Calculated properties

crystal	case	method	remark	¹¹⁵In C_Q [MHz]
In-Ga-O in the amorphous phase (In:Ga at. ratio 2:1)	In atom (bonded to 5 O and 1 H; to 6 O without the defect; 2.19 Å from the defect) at interstitial H (charge -1; as H on metal; nearest metals Ga at 1.7 Å, In at 2.2 Å, In at 2.8 Å, Ga at 2.9 Å and Ga at 3.1 Å)	LAK on r²SCAN geometries	such values missed their lab check, which had only other elements; a learned potential made the glass; the structure isn't a minimum in HSE06; usually not the lowest form at this charge	-319
In-Zn-O in the amorphous phase (In:Zn at. ratio 5:1)	In atom (bonded to 6 O; 3.79 Å from the defect) at an O vacancy holding two H (charge 0; as two H on metals; the missing O was bonded to 2 In and 1 Zn; nearest metals Zn at 1.9 Å, In at 2.2 Å, In at 2.4 Å, Zn at 3.2 Å and In at 3.4 Å)	HSE06 on r²SCAN geometries	such values missed their lab check, which had only other elements; a learned potential made the glass; the structure isn't a minimum in HSE06	217